formula & symmetry & case & method & result \\
\hline
alpha-anhydrous beryllium sulfate & - & temperature: 300 & r2SCAN+rVV10 & r2SCAN-BTE phonon thermal conductivity at room temperature, maximised over all directions 20.15 W m-1 K-1; directionally averaged lattice thermal conductivity κ$_l$ at room temperature for a monoisotopic composition (Peierls–Boltzmann equation, r2SCAN) 19.35 W m-1 K-1; Γ$_{4ph}$/Γ$_{total}$ of heat-carrying phonons at room temperature (r2SCAN, BTE) 22.1 %; phonon mean free path at 50% cumulative lattice thermal conductivity at room temperature (BTE, r2SCAN) 26.2 nm; κ$_{lat}$ along the a axis at room temperature from the phonon Boltzmann equation in r2SCAN 20.15 W m-1 K-1; r2SCAN lattice thermal conductivity κ$_L$ in the b direction at room temperature from the phonon Boltzmann equation 20.15 W m-1 K-1 \\
Hf$_2$Ni$_2$Sn & P4$_2$/mnm, no. 136 & (310)-oriented surface, spin polarization neglected & DFT-r2SCAN & γ$_{surf}$ 2.00 J m⁻² \\